Simulation summary

When MnP-type nickel monosilicide is calculated with GGA-PBE, the density of states within about 0.2 eV of the Fermi level is 0.256 states/eV per atom and the energy relative to the P213 structure is -96.63 meV/atom.

We ran PBE+D3(BJ) on beta-bismuth monoiodide (+4.5% biaxial strain parallel to (001)) and found that its energy relative to the unstrained cell is 17.73 meV/atom and its mean in-plane stress, positive in tension is 1.474 GPa.

We ran EAM (force field) on Co4TiW [F-43m, No. 216] and found that its bulk modulus is 194 GPa.

When 4H-ZnS [P63mc] (-1.5% biaxial strain in the (0001) plane) is calculated with Stillinger-Weber (force field), the lowest optical phonon at the zone centre (negative if imaginary) is 56.54 cm⁻¹.

We ran optB88-vdW on AsBiHgSn [R3m, No. 160] (P = 4 GPa) and found that its density of states within about 0.2 eV of the Fermi level is 0.360 states/eV per atom.

When La3Si7 [Cmmm] is calculated with PET-MAD-S 1.6 (machine-learned potential), the energy of formation is -0.36 eV per atom.

When InN2Sc [R-3m, No. 166] is calculated with r²SCAN, the elastic constant C13 is 96.99 GPa, the elastic constant C33 is 393.5 GPa and the elastic constant C44 is 107.8 GPa.

When ZrTi3Si2Ge2 [Pm] (+1.6% biaxial strain in the (010) plane) is calculated with r²SCAN, the density of states within about 0.2 eV of the Fermi level is 0.411 states/eV per atom, the energy relative to the unstrained cell is 6.592 meV/atom and the mean in-plane stress, positive in tension is 4.048 GPa.